r2SCAN meta-GGA run on hafnium tantalum nitride HfTaN2 (P-3m1), (10-10)-oriented surface, 7.7 Å thick finished: mean distance to the nearest neighbour = 2.172 Å, distance between the film's outermost nuclei = 6.364 Å, shortest distance between two atoms = 2.115 Å